First-principles data

compound  case  theory  remark  result
*SiH3N(C(CH3)(NCH3))(CH3) → *Me-amd + *SiH3 over Ru(10-15)  Me-amd: N,N'-dimethylacetamidinate  harmonic transition-state theory on r2SCAN+rVV10//rev-vdW-DF2  the same calculation in rev-vdW-DF2 missed its lab check on barriers; it probably has a faster way to split; further bonds break past the saddle  200 °C forward rate constant, log10(k/s⁻¹) 3.5; 300 °C forward rate constant, log10(k/s⁻¹) 5.2; 400 °C forward rate constant, log10(k/s⁻¹) 6.5; log₁₀(k_−1/s⁻¹), reverse step, per site with θ = 1 for each reacting adsorbate, T = 300 °C 2.0; common logarithm of the reaction probability per molecule striking the surface from the gas at 300 °C 0.0
MoO2Cl2* → MoO2Cl* + Cl* on Mo(110) precovered with 10.7 Si/nm²  1.12 nm² cell  harmonic transition-state theory on RPBE//rev-vdW-DF2  an adsorbed state may be short-lived; may be too fast, as any rise to the separated fragments isn't counted  200 °C forward rate constant, log10(k/s⁻¹) 10.5; 300 °C forward rate constant, log10(k/s⁻¹) 10.9; 400 °C forward rate constant, log10(k/s⁻¹) 11.2
SiHOC(CH3)(CHC(CH3)(O))* → SiOC(CH3)(CHC(CH3)(O))* + H* on Rh(111)  -  harmonic transition-state theory on r2SCAN+rVV10//rev-vdW-DF2  the same calculation in rev-vdW-DF2 missed its lab check on barriers; the slab's lower magnetic state isn't used  200 °C forward rate constant, log10(k/s⁻¹) 12.0; 300 °C forward rate constant, log10(k/s⁻¹) 12.2; 400 °C forward rate constant, log10(k/s⁻¹) 12.4; log₁₀(k_−1/s⁻¹), reverse step, per site with θ = 1 for each reacting adsorbate, T = 300 °C 10.5
CH3C(C)CH* → CH3C(C)C* + H* on Ir(111)  -  harmonic transition-state theory on rev-vdW-DF2  this method missed its lab check on barriers  200 °C forward rate constant, log10(k/s⁻¹) 5.3; 300 °C forward rate constant, log10(k/s⁻¹) 6.7; 400 °C forward rate constant, log10(k/s⁻¹) 7.7; log₁₀(k_−1/s⁻¹), reverse step, per site with θ = 1 for each reacting adsorbate, T = 300 °C 8.6